Calculated properties

| compound | symmetry | theory | result |
|---|---|---|---|
| Ni₂Mn₃V(PO₄)₆ | P1 | r2SCAN+U | calculated direct-gap volume deformation potential aV 0.05 eV; d(log moment)/d(log volume) 0.24; bulk modulus B 143 GPa |
| MgZrWO6 | P42nm | r²SCAN | calculated direct-gap volume deformation potential aV -3.09 eV; bulk modulus B 179 GPa |
| LaBS₃ | Pna2₁ | r²SCAN | calculated direct-gap volume deformation potential aV 0.46 eV; bulk modulus B 54.1 GPa |
| LiNbO3-type FeScO₃ | R3c | r2SCAN+U | calculated direct-gap volume deformation potential aV -1.38 eV; d(log moment)/d(log volume) 0.13; bulk modulus B 193 GPa |